Calculated properties

Crystal & System & Functional & Remark & Result \\
\hline
outward diffusion of O at the Ti(0001) surface & 1.9 O atoms/nm², from its most stable site 2.15 to 4.3 Å deep to that up to 2.15 Å deep & RPBE + harmonic transition-state theory on rescaled rev-vdW-DF2 geometries and vibrations & the same calculation in rev-vdW-DF2 missed its lab check; magnetic, but relaxed without spin; a lower route may have been missed & rate constant at 200 °C expressed as log₁₀(k/s⁻¹) -9.5; rate constant at 300 °C expressed as log₁₀(k/s⁻¹) -5.6; rate constant at 400 °C expressed as log₁₀(k/s⁻¹) -2.8 \\
densified amorphous SiO$_2$ network & reaction Si-O + HCl → Si-Cl + H-O of one molecule with one Si-O bond, at one 1.65 Å bond picked for a low product, with the attacked Si bonded to 4 O, and the leaving O to 2 Si at an angle of 123° to the bond & transition-state theory on r²SCAN+rVV10 & not checked against measurements; the glass is a bond-switching model; may be several orders of magnitude too high; no tunnelling or back reaction & common logarithm of the rate constant in s⁻¹ at T = 25 °C, given a molecule neighboring the bond 3.4; log10(r/s⁻¹) for the per-bond rate r at 25 °C and an equilibrium gas pressure of 1 bar -13.3 \\
inward C transport at the spin-polarized, ferromagnetic Co(0001) surface & 2.1 C atoms/nm², from its most stable site on the surface to that up to 2.15 Å deep & r²SCAN+rVV10 + harmonic transition-state theory on rescaled rev-vdW-DF2 geometries and vibrations & the same calculation in rev-vdW-DF2 missed its lab check & rate constant at 200 °C expressed as log₁₀(k/s⁻¹) -1.2; rate constant at 300 °C expressed as log₁₀(k/s⁻¹) 1.2; rate constant at 400 °C expressed as log₁₀(k/s⁻¹) 3.0 \\
vitreous Y$_2$Si$_2$O$_7$ & reaction Y-O + NH3 → Y-NH2 + H-O of one molecule with one Y-O bond, at one 2.26 Å bond picked for a low transition state and for a low product, with the attacked Y bonded to 8 O, and the leaving O to 1 Si and 2 Y at angles of 98° and 141° to the bond & transition-state theory on r²SCAN+rVV10 & not checked against measurements; a learned potential made the glass; other bonds change too; may be several orders of magnitude too high; the search is unsure in glasses with a metal; the attacked bond doesn't fully break; no tunnelling or back reaction & common logarithm of the rate constant in s⁻¹ at T = 25 °C, given a molecule neighboring the bond 1.6; log10(r/s⁻¹) for the per-bond rate r at 25 °C and an equilibrium gas pressure of 1 bar 1.6 \\
outward diffusion of H at the Si-terminated hexagonal MoSi2(10-11) surface & the most weakly bound atom of an adsorbed layer of 9.8 H atoms/nm² (7 per cell), with the others left on the surface, from its most stable site 2.15 to 4.3 Å deep to that up to 2.15 Å deep, no tunneling & RPBE + harmonic transition-state theory on rescaled rev-vdW-DF2 geometries and vibrations & not checked against measurements & rate constant at 200 °C expressed as log₁₀(k/s⁻¹) 9.0; rate constant at 300 °C expressed as log₁₀(k/s⁻¹) 9.7; rate constant at 400 °C expressed as log₁₀(k/s⁻¹) 10.3 \\
porous carbon-doped oxide (SiCOH) with a methyl-to-silicon ratio of 2:3 (Si$_{27}$C$_{18}$O$_{45}$H$_{54}$ supercell) & reaction Si-CH3 + H2S → Si-SH + CH4 of one molecule with one Si-CH3 bond, at one 1.84 Å bond picked for a low transition state, with the attacked Si bonded to 3 O and 1 C, and the leaving C to 3 H and 1 Si at angles of 111°, 111° and 112° to the bond & transition-state theory on r²SCAN+rVV10 & not checked against measurements; the glass is a bond-switching model; may be several orders of magnitude too high; no tunnelling or back reaction & common logarithm of the rate constant in s⁻¹ at T = 25 °C, given a molecule neighboring the bond -28.5; log10(r/s⁻¹) for the per-bond rate r at 25 °C and an equilibrium gas pressure of 1 bar -30.2 \\
outward N diffusion step at the NiAl(110) surface terminated by Al and Ni & the most weakly bound atom of an adsorbed layer of 10.0 N atoms/nm² (7 per cell), with the others left on the surface, from its most stable site 2.15 to 4.3 Å deep to that up to 2.15 Å deep & r²SCAN+rVV10 + harmonic transition-state theory on rescaled rev-vdW-DF2 geometries and vibrations & not checked against measurements; the layer reconstructs the surface, and other reconstructions may be lower & rate constant at 200 °C expressed as log₁₀(k/s⁻¹) 12.6; rate constant at 300 °C expressed as log₁₀(k/s⁻¹) 12.6; rate constant at 400 °C expressed as log₁₀(k/s⁻¹) 12.7 \\
inward diffusion of H at the Si/Ti-terminated C54-TiSi$_2$(131) surface & axes a < b < c, 1.4 H atoms/nm², from its most stable site on the surface to that up to 2.15 Å deep, no tunneling & RPBE + harmonic transition-state theory on rescaled rev-vdW-DF2 geometries and vibrations & not checked against measurements & rate constant at 200 °C expressed as log₁₀(k/s⁻¹) 4.0; rate constant at 300 °C expressed as log₁₀(k/s⁻¹) 5.6; rate constant at 400 °C expressed as log₁₀(k/s⁻¹) 6.8 \\